Within r²SCAN, Cd2HfO4 [C2/m] (+0.75% biaxial strain in the (001) plane) is found to have a volume of 13.7 Å^3/atom.
Mg6Hf2ZrIn3 [C2/m, no. 12] was studied in r2SCAN+SOC, where its electronic DOS in a window of about ±0.4 eV centered on the Fermi energy equals 0.415 states/eV per atom.